Simulation summary

According to PBE, ScNbRh<sub>2</sub> (space group Fm-3m) has a magnetization M of 0.00 Bohr magnetons per atom. At the r2SCAN level, Ba<sub>3</sub>Gd<sub>4</sub>O<sub>9</sub> (space group R32) shows a magnetization M of 0.00 Bohr magnetons per atom. According to r²SCAN+rVV10, Bi<sub>2</sub>C<sub>40</sub>(CO<sub>3</sub>)<sub>3</sub> (space group P3) has a magnetization M of 0.00 Bohr magnetons per atom. At the r2SCAN level, PaBr<sub>4</sub> (space group I4<sub>1</sub>/amd) shows a magnetization M of 0.00 Bohr magnetons per atom.